DFT results

[r²SCAN+rVV10] otherwise clean Si(001)-2×1, reaction SiH2* → Si* + H2(g) (elimination from an adsorbed fragment; the group's H leaves with one of its own H atoms) bridging the two atoms of one dimer (Si and Si), 2.36 nm² cell: ΔE_ZPE of activation = -0.10 eV, ZPE correction to the reaction energy, with separated products as the final state = -0.15 eV